When amorphous Te₈₃Si₁₇ is calculated with r2SCAN+rVV10 (remark: a learned potential made the glass; this method failed its lab check; its conductivities tend to be low), the vibrational thermal conductivity at 600 K in the Allen–Feldman model is 0.117 W/(m K).